crystal	case	method	remark	spin population summed over all Hf atoms [electrons]	spin population summed over all La atoms [electrons]	spin population summed over all O atoms [electrons]
ferroelectric orthorhombic HfO₂	La incorporated on the Hf sublattice (LaHf), q = +2, S = 3/2, approximately C1 symmetry	DD-PBE0 on HSE06 geometries	a lower, rearranged state exists; the ground state is unsure; the defect's images may have set the spin's place; the electron may be partly the host's own	-0.09	0.04	3.05